Computed values

With r2SCAN+rVV10, we obtain for Th4Si3S in I4/mmm, no. 139 a volume of 27 Å3/atom.
Calculations on Tc3Fe13 in Amm2, no. 38 with r2SCAN yield a net magnetic moment μ of 2.0 μB/atom.
Calculations on SrPtCd in Pnma, no. 62 with Ziman's formula (on r2SCAN's electron-phonon coupling, with PBEsol's spin-orbit correction) yield a relative increase in electron-phonon resistivity with temperature at 300 K in r²SCAN (spin-orbit correction included, if any) of 0.344 % per K.
Calculations on VGe2 in P6222 with r2SCAN yield a site magnetic moment (max.) of 0.43 Bohr magnetons, a magnetisation μ0M of 0.11 T, a Fermi-level spin polarization magnitude of 34 % and an energy advantage of parallel spin alignment over the best alternative arrangement of 7 meV per magnetic atom.